Simulation summary

transition-state theory on rev-vdW-DF2 with r²SCAN+rVV10's prefactor predicts that one adsorbed Si atom on the bare (110) surface of InAs (remark: the same calculation in r2SCAN+rVV10 missed its lab check on barriers; the adatom is metastable, as it's lower once it enters or rearranges the surface) has a jump rate per path in the next-easiest direction after the easiest at 25 °C of 0.054 s⁻¹, a jump rate per path in the next-easiest direction after the easiest at 100 °C of 43 s⁻¹, a jump rate per path in the next-easiest direction after the easiest at 250 °C of 86000 s⁻¹ and a jump rate per path in the next-easiest direction after the easiest at 400 °C of 5.9e+06 s⁻¹. rev-vdW-DF2 predicts that the band of the C-H stretch of CH2 bonded to two C (the highest in wavenumber of 3 such; 2 modes per cell) at the reacting site after the step Ru(EtCp)2 → C14H17Ru* + H* (Ru(EtCp)2 dissociates at a C-H bond of an ethyl's CH3) on Ir(111) with 0.25 ML of O in fcc hollows, (2×2) (1.0 nm² cell) (remark: such values missed their lab check in r2SCAN+rVV10; the product may have lower forms) has an intensity-weighted harmonic frequency ΣI_iω_i/ΣI_i of 2917 cm^-1.